In5Au4Ag (Pm) by PET-MAD-S 1.6 (machine-learned potential) (remark: doubtful: the cell and its end members may not have kept one structure) => alloy formation enthalpy from the Pm parent compounds AgIn and AuIn -30.73 meV per atom